First-principles data

Zr3As4 [I-43d, #220] was studied in r²SCAN, where its N(E) within ~0.4 eV of EF equals 0.209 states/eV per atom. Within LDA (VWN), AuCuIn [P-6m2, #187] is found to have a N(E) within ~0.4 eV of EF of 0.270 states/eV per atom. Within r²SCAN, WSn2 [Fddd, #70] (lattice parameters set to CrSn2 values) is found to have a N(E) within ~0.4 eV of EF of 0.373 states/eV per atom. Zr3RuZn2 [I4/mmm, #139] (I4/mmm chemical order, 56% hetero-pairs) was studied in SG4, where its N(E) within ~0.4 eV of EF equals 0.548 states/eV per atom. Ba3Cu4Sb4 [C2/m] (at 2 GPa) was studied in r²SCAN, where its N(E) within ~0.4 eV of EF equals 0.211 states/eV per atom. Within GAM, Ba4Cu8SnBiAs6 [I-42m] (on the lattice of Ba4Ag8SnBiAs6) is found to have a N(E) within ~0.4 eV of EF of 0.373 states/eV per atom. AuBiAs [P213] was studied in DFT-LDA, where its N(E) within ~0.4 eV of EF equals 0.420 states/eV per atom. Within HSE, Nb16CuPt [Cmmm] (+2.4% biaxial strain in the (010) plane) is found to have a N(E) within ~0.4 eV of EF of 0.786 states/eV per atom, an E(ε) − E(0) of 12.24 meV atom⁻¹ and an avg. in-plane stress (+ = tension) of 4.193 GPa. Within GGA-PBEsol, ZrRuSi [Pnma] (+2.4% uniaxial strain along [001], other dimensions held) is found to have a N(E) within ~0.4 eV of EF of 0.569 states/eV per atom, an E(ε) − E(0) of 7.435 meV atom⁻¹ and an applied uniaxial stress (σ > 0 for tension) of 6.258 GPa. Within optB86b-vdW, Nb5Ge3 [I4/mcm] (+1% biaxial strain in the (100) plane) is found to have a N(E) within ~0.4 eV of EF of 0.467 states/eV per atom. Within GGA-PBEsol, ordered In0.625Ga0.375As [C2/m, #12] (remark: doubtful) is found to have a N(E) within ~0.4 eV of EF of 0.490 states/eV per atom. Ca2LuPd7P3 [I-4m2, #119] was studied in GGA-PBEsol, where its N(E) within ~0.4 eV of EF equals 0.356 states/eV per atom, its arithmetic mean of the Voigt and Reuss shear moduli equals 46.84 GPa, its VRH-averaged elastic modulus E equals 125.7 GPa, its elastic stiffness coefficient c11 equals 189.8 GPa, its elastic stiffness coefficient c12 equals 91.60 GPa and its elastic stiffness coefficient c13 equals 108.0 GPa.